First-principles data

| Compound | Symmetry | Theory | Formation energy [eV/atom] |
|---|---|---|---|
| TaWRh6 | No. 123 | PBE | -0.41 |
| Ga3AlSb2As2 | No. 8 | PBE | -0.23 |
| NaMn7O12 | Im-3 | PBE+U | -1.95 |
| Nb2MnCo3 | No. 194 | PET-OMat-S (machine-learned potential) | -0.19 |
| YGaN2 | No. 166 | PBEsol | -0.90 |
| Cd2MgZnTe4 | No. 40 | PET-OMat-S (machine-learned potential) | -0.56 |
| Ag2In2Bi | Cm | PBEsol | 0.07 |
| ordered Sn0.0625Ge0.0625Si0.875 | No. 111 | PBE | 0.04 |